crystal  space group  method  phonon thermal conductivity at T = 300 K (Slack model) [W/m-K]
triclinic Hf15AcLaSr15O48  P1, no. 1  Slack's formula on r2SCAN's elastic constants  3.7